Simulation summary

HBr* on Al3Ti(110) (Al-terminated) with 8.6 Br per nm² pre-adsorbed, 1.4 nm² cell; r2SCAN+rVV10//rev-vdW-DF2 (remark: the same calculation in rev-vdW-DF2 missed its lab check on clean surfaces; the surface itself rearranges; the layer rearranges into a lower form than its reference; the layer has a lower arrangement that the search missed; may include a further rebuilding of the surface); adsorption energy ΔE_ads (exothermic negative): -0.26 eV; adsorption energy penalty vs. the clean surface (positive = weaker binding): 0.00 eV
Al(CH3CH(CH2)CH3)2F adsorbed on the Al-terminated Ni2Al3(10-11) surface; r2SCAN+rVV10//rev-vdW-DF2 (remark: the same calculation in rev-vdW-DF2 missed its lab check); adsorption energy ΔE_ads (exothermic negative): -2.29 eV; formation energy taking Al(s), CH4(g), HF(g) and H2(g) as the reference states: 2.13 eV
CO2 on fluorinated cubic bixbyite Y2O3(111) with F_br at 3.1 nm⁻², coverage 0.52 per nm², intact; HSE06-D3//r2SCAN+rVV10 (remark: not checked against measurements); adsorbate binding energy E_b (more negative = stronger binding): -1.37 eV
H2O2 adsorbed on hydroxylated wurtzite ZnO(0001), with 5.6 bridging OH per nm², coverage 0.92 per nm², intact; ωB97M-V//r2SCAN+rVV10 (remark: not checked against measurements; the slab has an unscreened polarization field; at best metastable, as a reacted form is lower in r2SCAN+rVV10; a bond of the surface opens); adsorbate binding energy E_b (more negative = stronger binding): -1.35 eV